## amorphous SiO2 surface with OH at an areal density of 4.1 nm⁻², C atom (in C8H25N4Sn; bonded to 3 H and N; one of 8 alike) of reacted Sn(NMe2)4 (turned into C8H25N4Sn (with H from the slab, on O)), surface coverage 0.69 nm⁻²
HSE06 ΔSCF on r2SCAN+rVV10 geometries results
remark: its lab check passed, but had no case like this; one small patch, and a learned potential made the glass; the surface is metastable, as it has a lower form; other products may be lower
BE(C 1s) relative to E_vac of the surface prior to adsorption (single-line experimental calibration): 291.27 eV